A neutral H interstitial in Ga6NAs4Sb in Cm (36-atom cell) was studied in r²SCAN, where its maximum host-atom displacement equals 0.885 angstrom. Neutral H$_{i}$ in Ga$_{5}$AlSn in #123 (28-atom host supercell) was studied in r²SCAN, where its maximum host-atom displacement equals 0.225 angstrom. Within r²SCAN, a neutral Li interstitial in K2SrSnCl6 in R3 (30-atom cell) is found to have a maximum host-atom displacement of 1.373 angstrom. A neutral Br vacancy in Rb2NaRhBr6 in P-3m1 (30-atom cell) was studied in r²SCAN, where its maximum host-atom displacement equals 0.229 angstrom. Within r²SCAN, a neutral H interstitial in Mn2FePdNi8 in Amm2 (24-atom cell) is found to have a maximum host-atom displacement of 0.094 angstrom. Neutral O$_{i}$ in ScNbCo$_{4}$ in #216 (24-atom host supercell) was studied in r²SCAN, where its maximum host-atom displacement equals 0.431 angstrom. Within r²SCAN, neutral V$_{Si}$ (site 6 of 6) in Sn$_{2}$Si$_{6}$C$_{5}$Ge$_{3}$ in #6 (32-atom host supercell) is found to have a maximum host-atom displacement of 2.152 angstrom. Within r²SCAN, neutral H$_{i}$ in WTi$_{2}$C$_{2}$Si in #156 (48-atom host supercell) is found to have a maximum host-atom displacement of 0.216 angstrom. Within r²SCAN, neutral V$_{O}$ (next to 1 Ta) in NaBa$_{3}$Ta$_{2}$O$_{9}$ in #164 (45-atom host supercell) is found to have a maximum host-atom displacement of 0.563 angstrom. Neutral Ag$_{i}$ in AgCuF$_{6}$ in #149 (24-atom host supercell) was studied in r²SCAN, where its maximum host-atom displacement equals 0.157 angstrom. Neutral V$_{C}$ (site 2 of 2) in Ge$_{2}$C in #4 (24-atom host supercell) was studied in r²SCAN, where its maximum host-atom displacement equals 1.583 angstrom. Neutral N$_{i}$ in Sc$_{6}$SbAs$_{3}$S$_{2}$ in #2 (36-atom host supercell) was studied in r²SCAN, where its maximum host-atom displacement equals 0.475 angstrom.